We ran PET-OMat-S (machine-learned potential) on the neutral point defect V_Ti in tetragonal perovskite barium metatitanate (40-atom cell, from the pure elements) and found that its E_form is 13.61 eV.
When Al2InGa9Se12 (P31m, #157) is calculated with PBE+D3(BJ), the electron effective mass is 0.12 mₑ.
We ran WC on the neutral point defect V_Li (site 1 of 2) in 9R elemental lithium (R-3m, #166) (48-atom cell) and found that its DOS within ~0.4 eV of E_F is 0.470 states/eV per atom.
We ran MACE-MPA-0+D3(BJ) (machine-learned potential) on the point defect Se_S in CuBiSCl2 (Cmcm, #63) (1 in 6) and found that its substitution energy is 0.30 eV.